Compound	Space group	System	Functional	Remark	Result
substitutional Cu at a site 2.5 Å below the Mo(111) surface	-	-	rev-vdW-DF2	this method missed its lab check on pure metals	ΔE_sub (Cu from Cu(s), Mo to Mo(s)) 1.34 eV
otherwise H-covered Si(110)	-	reaction GeH4(g) → GeH3* + H* (dissociative adsorption) at two top atoms that surface each other across a trough (bare Si and bare Si), 1.25 nm² cell	transition-state theory on rev-vdW-DF2//r²SCAN+rVV10	r2SCAN+rVV10 missed its lab check on barriers; a barrierless path may exist; the saddle may be that of another motion	decadic logarithm of the rate per available site in 1/s, from the gas phase over the barrier, at 1 Torr and 400 °C 4.2; decadic logarithm of the rate per available site in 1/s, from the gas phase over the barrier, at 1 Torr and 600 °C 3.9; decadic logarithm of the rate per available site in 1/s, from the gas phase over the barrier, at 1 Torr and 800 °C 3.7; decadic logarithm of the rate per available site in 1/s, from the gas phase over the barrier, at 1 Torr and 1000 °C 3.6
bond scission of adsorbed CH2C(O)O that gives CH2CO* and O* on platinum (111)	-	-	harmonic transition-state theory on rev-vdW-DF2	this method missed its lab check on barriers	log10 of the forward rate constant in s⁻¹ at 200 °C 3.7; log10 of the forward rate constant in s⁻¹ at 300 °C 5.4; log10 of the forward rate constant in s⁻¹ at 400 °C 6.6; lg(k_rev/s⁻¹) at 300 °C, site-normalised, unit coverages 5.0
Pd_Mo in free-standing monolayer 2H-MoS2	-	-	r²SCAN+rVV10	a lower bound, as the guest's own compounds aren't counted; not checked against measurements	formation energy of the neutral defect, Mo-rich, relative to face-centred cubic Pd 5.18 eV; formation energy of the neutral defect, S-rich, relative to face-centred cubic Pd 2.41 eV
gaseous Y(SMe)3	-	name: tris(methanethiolato)yttrium	ωB97M-V//ωB97X-D3(BJ)	-	Y 5s character of the added electron's orbital in the geometry-optimised anion 38 %; Y 4d character of the added electron's orbital in the geometry-optimised anion 35 %; excess-electron MO fraction outside the free atoms' occupied AO shells (optimized anion) 22 %; r_rms of the extra electron's orbital in the relaxed anion 2.3 angstrom
β-Si3N4	-	As atom occupying a N lattice site, charge -1, spin 1/2, on the N site with 3 Si at a mean 1.74 Å, about C1 symmetry, nucleus: As with 3 Si at 2.15 to 2.25 Å, part of the defect, 2.25 Å from the atom with the most spin	DD-PBE0 on HSE06 geometries	this charge is never the stable one; the isotropic part lacks core polarization	⁷⁵As isotropic hfcc 11.1 MHz; b(⁷⁵As) (anisotropic hf term, A∥ = a + 2b) 2.14 MHz
the gas-phase dissociation GaMe(nBu) → Ga(nBu) + CH3	-	-	ωB97M-V//ωB97X-D3(BJ)	not checked against measurements	bond dissociation energy D_0 1.43 eV
freestanding (11-20)-oriented film of wurtzite AlN (P63mc, 12 cation layers thick)	-	bare	r²SCAN+rVV10	not checked against measurements	cation-plane spacing d(1–2), numbered from the outermost plane, mean of top and bottom 1.319 angstrom; cation-plane spacing d(2–3), numbered from the outermost plane, mean of top and bottom 1.611 angstrom; cation-plane spacing d(3–4), numbered from the outermost plane, mean of top and bottom 1.536 angstrom; cation-plane spacing d(4–5), numbered from the outermost plane, mean of top and bottom 1.557 angstrom; cation-plane spacing d(5–6), numbered from the outermost plane, mean of top and bottom 1.550 angstrom; cation-plane spacing d(6–7), numbered from the outermost plane, mean of top and bottom 1.553 angstrom
BN	No. 186	(0001) intrinsic stacking fault with ...ABABCACA... stacking	LDA on r²SCAN geometries	-	planar fault energy -227 mJ/m²
Dy2O3	Ia-3	interstitial Mg, with the pure elements as reservoirs	rev-vdW-DF2 with HSE06 band edges	a lower state may be missing; the guest's 4f shell is frozen; not checked against measurements	formation energy ΔEf with the Fermi level at the center of the bandgap -0.03 eV; most stable charge state with the Fermi level at midgap 2 e
Ru(PhEt)(chd) adsorbed on Ru(10-11)	-	PhEt: ethylbenzene, chd: 1,3-cyclohexadiene	rev-vdW-DF2	-	ΔE_ZPE upon adsorption -0.08 eV; Bader net charge Q_ads -0.12 e; work function change upon adsorption at one adsorbate per 1.59 nm² -1.17 eV; harmonic ν_max of the adsorbate 3086 cm^-1
bare TiN(100) surface	-	surface Ti atom (bonded to H and 5 N; 0.1 Å below the adsorbate-free surface's top heavy atom; one of 2 alike) beside intact adsorbed SiH4, coverage 0.86 per nm²	RPBE ΔSCF on r²SCAN+rVV10 geometries	its lab check passed, but had no case like this; its calibration, in a metal, may not carry over	titanium 2p3/2 electron binding energy below the Fermi level after calibration against a single experimental peak 454.82 eV